Calculated properties

compound, symmetry, case, theory, remark, work function φ [eV]
PdNb2, "I4/mcm, #140", "(101)-oriented surface, thickness t = 6.0 Å", DFT-r2SCAN, -, 4.2
AuAg5, P4/mmm, "(110) surface, 8.2 Å film", HISS, -, 4.1
Cu4AgNi, "P-3m1, #164", "(10-10)-oriented surface, thickness t = 9.0 Å", DFT-HSE06, doubtful, 4.3
Ta4Rh5, I4/mmm, "(100) surface, 8.4 Å film", DFT-r2SCAN, -, 4.2